First-principles data

* Nb_5/W<sub>2</sub>N(001), tetragonal β-Mo<sub>2</sub>N prototype, unterminated, lowest-energy flat-lying configuration: DFT (PBEsol) (remark: the surface is metastable, as it has a lower form) shortest Nb-Nb distance within the cluster 2.59 Å, shortest distance to a surface N atom 2.03 Å, net Bader charge on the cluster 1.66 e, net Hirshfeld spin moment on the cluster 0.0 μB, adhesion energy against the free cluster frozen in this shape (positive if bound) 21.37 eV
* 3-atom niobium cluster supported on monolayer PtSe<sub>2</sub> in the 1T phase, lowest-energy flat-lying configuration: r²SCAN+rVV10 shortest Nb-Nb distance within the cluster 2.59 Å, shortest distance to a surface Se atom 2.48 Å, net Bader charge on the cluster 2.25 e, net Hirshfeld spin moment on the cluster 1.0 μB, adhesion energy against the free cluster frozen in this shape (positive if bound) 6.74 eV
* Nb_2 adsorbed on F-covered α-cristobalite SiO<sub>2</sub>(101) (4.9 F/nm²), most stable 3D or vertical isomer: r²SCAN+rVV10 shortest Nb-Nb distance within the cluster 2.08 Å, shortest distance to a surface F atom 2.63 Å, net Bader charge on the cluster 0.23 e, net Hirshfeld spin moment on the cluster 0.1 μB, adhesion energy against the free cluster frozen in this shape (positive if bound) 0.38 eV